Computed values

Calculations on F_{O}-F_{i} in GaInO4Zn [P2/m] (Ga and Zn ordered in rows, charge +1, spin 1/2, on the O site with 2 Ga and 2 Zn at a mean 1.99 Å, about C1 symmetry, nucleus: O with 1 Ga at 1.90 Å and 2 Zn at 2.00 to 2.02 Å, 2.29 Å from the atom with the most spin) with HSE06 yield an isotropic hyperfine parameter a for ¹⁷O of -70.5 MHz, an anisotropic ¹⁷O hyperfine coupling constant b (A∥ = a + 2b) of -74.3 MHz, a ¹⁷O CQ of -6.34 MHz, a nuclear quadrupole coupling asymmetry η of 0.55, a net unpaired spin inside the atomic Voronoi polyhedron of 0.455 electrons and a s-projected spin magnetization within the atom's PAW sphere of 0.012 electrons.
With DD-PBE0 on HSE06 geometries, we obtain for Si_{Hf}-N_{i} in monoclinic HfO2 [P2_1/c] (charge 0, spin 1/2, about C1 symmetry, nucleus: O with 1 N at 1.33 Å and 2 Hf at 2.14 to 2.15 Å, 1.33 Å from the atom with the most spin) (remark: this charge is never the stable one) an isotropic hyperfine parameter a for ¹⁷O of -12.6 MHz, an anisotropic ¹⁷O hyperfine coupling constant b (A∥ = a + 2b) of -32.6 MHz and a net unpaired spin inside the atomic Voronoi polyhedron of 0.180 electrons.
With DD-PBE0 on HSE06 geometries, we obtain for V_{Al} in theta-Al2O3 (charge +1, spin 1, on the Al site with 4 O at a mean 1.77 Å, about C1 symmetry, nucleus: O with 1 O at 1.32 Å and 1 Al at 1.90 Å, 5.46 Å from the atom with the most spin) (remark: the state is in doubt) an isotropic hyperfine parameter a for ¹⁷O of -21.2 MHz, an anisotropic ¹⁷O hyperfine coupling constant b (A∥ = a + 2b) of -31.9 MHz, a ¹⁷O CQ of -14.8 MHz and a net unpaired spin inside the atomic Voronoi polyhedron of 0.346 electrons.
With HSE06, we obtain for Ge_{Si}-N_{O} in alpha-quartz O2Si [P3_221] (charge 0, spin 1/2, about C1 symmetry, nucleus: O with 1 Si at 1.62 Å and 1 Ge at 1.73 Å, 2.85 Å from the atom with the most spin) an isotropic hyperfine parameter a for ¹⁷O of -1.15 MHz, an anisotropic ¹⁷O hyperfine coupling constant b (A∥ = a + 2b) of -2.35 MHz, a ¹⁷O CQ of -6.44 MHz, a nuclear quadrupole coupling asymmetry η of 0.31, a net unpaired spin inside the atomic Voronoi polyhedron of 0.010 electrons and a p-orbital spin population in the atom's PAW sphere of 0.009 electrons.
Calculations on Ga_{Ti} in rutile (O2Ti) (charge +1, spin 1, about Cs symmetry, nucleus: O with 3 Ti at 1.92 to 2.09 Å, 2.71 Å from the atom with the most spin, mean of 2 alike) with DD-PBE0 on HSE06 geometries yield an isotropic hyperfine parameter a for ¹⁷O of -5.98 MHz, an anisotropic ¹⁷O hyperfine coupling constant b (A∥ = a + 2b) of 3.42 MHz, a ¹⁷O CQ of -1.68 MHz and a net unpaired spin inside the atomic Voronoi polyhedron of 0.076 electrons.
Calculations on Mg_{Zn}-V_{Zn} in OZn (charge 0, spin 1, about C1 symmetry, nucleus: O with 3 Zn at 2.00 to 2.01 Å, 3.66 Å from the atom with the most spin) with r²SCAN on HSE06 geometries (remark: in a test radical the isotropic part was over 25% off the all-electron value) yield an isotropic hyperfine parameter a for ¹⁷O of -34.2 MHz and an anisotropic ¹⁷O hyperfine coupling constant b (A∥ = a + 2b) of -40.7 MHz.
With DD-PBE0 on HSE06 geometries, we obtain for H_{i}-H_{i} in hexagonal La2O3 (charge -1, spin 1/2, about C2 symmetry, nucleus: O with 4 La at 2.35 to 2.47 Å and 1 H at 2.46 Å, 2.46 Å from the atom with the most spin, mean of 2 alike) (remark: this charge is never the stable one) an isotropic hyperfine parameter a for ¹⁷O of -12.0 MHz, an anisotropic ¹⁷O hyperfine coupling constant b (A∥ = a + 2b) of -9.97 MHz, a ¹⁷O CQ of 0.44 MHz and a net unpaired spin inside the atomic Voronoi polyhedron of 0.056 electrons.
With DD-PBE0 on HSE06 geometries, we obtain for P_{O} in MgO (charge +1, spin 1, about D3d symmetry, nucleus: O with 6 Mg at 2.10 to 2.16 Å, 2.96 Å from the atom with the most spin, mean of 6 alike) an isotropic hyperfine parameter a for ¹⁷O of -13.5 MHz, an anisotropic ¹⁷O hyperfine coupling constant b (A∥ = a + 2b) of -6.16 MHz, a ¹⁷O CQ of 0.92 MHz and a net unpaired spin inside the atomic Voronoi polyhedron of 0.073 electrons.
Calculations on N on O's site next to a vacancy of O in Si2N2O [Cmc21] (charge +2, spin 1/2, about Cs symmetry, nucleus: O with 2 Si at 1.61 to 1.63 Å, 5.18 Å from the atom with the most spin, mean of 2 alike) with DD-PBE0 on HSE06 geometries yield an isotropic hyperfine parameter a for ¹⁷O of -2.11 MHz, an anisotropic ¹⁷O hyperfine coupling constant b (A∥ = a + 2b) of -0.36 MHz, a ¹⁷O CQ of -5.29 MHz and a net unpaired spin inside the atomic Voronoi polyhedron of 0.002 electrons.
Calculations on O on C's site next to interstitial O in 4H-SiC [P63mc] (4H polytype, charge +1, spin 1/2, on the hexagonal site of C, about Cs symmetry, nucleus: O with 3 Si at 1.75 to 1.80 Å, part of the defect, 2.75 Å from the atom with the most spin) with HSE06 (remark: this charge is never the stable one) yield an isotropic hyperfine parameter a for ¹⁷O of -112 MHz, an anisotropic ¹⁷O hyperfine coupling constant b (A∥ = a + 2b) of -6.77 MHz, a ¹⁷O CQ of 6.98 MHz, a nuclear quadrupole coupling asymmetry η of 0.12, a net unpaired spin inside the atomic Voronoi polyhedron of 0.087 electrons and a s-projected spin magnetization within the atom's PAW sphere of 0.012 electrons.
Calculations on N_{O}-V_{O} in monoclinic O2Zr (charge 0, spin 1/2, on the O site with 4 Zr at a mean 2.21 Å and the O site with 3 Zr at a mean 2.09 Å, about C1 symmetry, nucleus: O with 3 Zr at 2.06 to 2.15 Å, 3.61 Å from the atom with the most spin) with DD-PBE0 on HSE06 geometries yield an isotropic hyperfine parameter a for ¹⁷O of -8.62 MHz, an anisotropic ¹⁷O hyperfine coupling constant b (A∥ = a + 2b) of -2.69 MHz, a ¹⁷O CQ of 0.74 MHz and a net unpaired spin inside the atomic Voronoi polyhedron of 0.040 electrons.
Calculations on La on Hf's site in HfZrO4 [Pc] (polar orthorhombic phase, Hf and Zr in alternate (001) planes, charge +1, spin 1, about C1 symmetry, nucleus: O with 1 O at 2.08 Å, 1 Hf at 2.11 Å, 1 Zr at 2.12 Å and 1 La at 2.32 Å, 5.25 Å from the atom with the most spin) with HSE06 (remark: a lower, rearranged state exists; the defect's images may have set the spin's place) yield an isotropic hyperfine parameter a for ¹⁷O of -29.4 MHz, an anisotropic ¹⁷O hyperfine coupling constant b (A∥ = a + 2b) of -43.8 MHz, a ¹⁷O CQ of -9.09 MHz, a nuclear quadrupole coupling asymmetry η of 0.36, a net unpaired spin inside the atomic Voronoi polyhedron of 0.535 electrons and a s-projected spin magnetization within the atom's PAW sphere of 0.011 electrons.
With PBEsol on HSE06 geometries, we obtain for V_{Ge}-H_{i} in rutile GeO2 (charge -2, spin 1/2, about Cs symmetry, nucleus: O with 2 Ge at 1.91 to 1.92 Å, with the most spin) an isotropic hyperfine parameter a for ¹⁷O of -20.1 MHz, an anisotropic ¹⁷O hyperfine coupling constant b (A∥ = a + 2b) of -82.4 MHz, a ¹⁷O CQ of -5.73 MHz and a net unpaired spin inside the atomic Voronoi polyhedron of 0.561 electrons.
With HSE06, we obtain for C_{O}-V_{O} in bixbyite In2O3 [Ia-3] (charge +1, spin 1/2, about C1 symmetry, nucleus: O with 4 In at 2.16 to 2.21 Å, 2.93 Å from the atom with the most spin) (remark: this charge is never the stable one) an isotropic hyperfine parameter a for ¹⁷O of -24.6 MHz, an anisotropic ¹⁷O hyperfine coupling constant b (A∥ = a + 2b) of -7.13 MHz, a ¹⁷O CQ of 1.11 MHz, a nuclear quadrupole coupling asymmetry η of 0.32, a net unpaired spin inside the atomic Voronoi polyhedron of 0.045 electrons and a s-projected spin magnetization within the atom's PAW sphere of 0.003 electrons.
With r²SCAN on HSE06 geometries, we obtain for V_{O} in hafnon (HfO4Si) (charge -1, spin 1/2, about Cs symmetry, nucleus: O with 1 Si at 1.69 Å and 2 Hf at 2.09 to 2.23 Å, 3.94 Å from the atom with the most spin, mean of 2 alike) (remark: this charge is never the stable one; in a test radical the isotropic part was over 25% off the all-electron value) an isotropic hyperfine parameter a for ¹⁷O of -12.4 MHz and an anisotropic ¹⁷O hyperfine coupling constant b (A∥ = a + 2b) of -1.65 MHz.